First-principles data

| Formula | Theory | Remark | Thermochemical threshold energy at 0 K [eV] |
|---|---|---|---|
| formation of the B(OH2)⁺/H⁻ ion pair in electron collisions with free BH(OH2) molecules | PBE0-D3(BJ)//ωB97X-D3(BJ) | not checked against measurements; a structure keeps a stray imaginary mode; the neutral has a lower form | 9.30 |
| gas-phase dissociative electron attachment e⁻ + Si(NMe2)2(OMe) → Si(NMe2)2 + OCH3⁻ | r²SCAN-D4//ωB97X-D3(BJ) | not checked against measurements | 1.56 |